DFT results

Within DFT-r2SCAN, Ta3Pt5 (space group P4/mmm) is found to have an interband ε2 (3 eV) of 23 and an interband ε2 (5 eV) of 14.
Within DFT-r2SCAN, Sc₄Ru₇Ge₆ (space group Im-3m) is found to have an interband ε2 (3 eV) of 19 and an interband ε2 (5 eV) of 8.4.